{"formula": "interstitial S inside the layer in free-standing monolayer MoS2 (2H) under 4% biaxial tension", "xc": "rev-vdW-DF2", "remark": "the same atoms are lower as another defect; not checked against measurements", "binding energy of the free neutral atom to the sheet (positive if bound) [eV]": -0.98}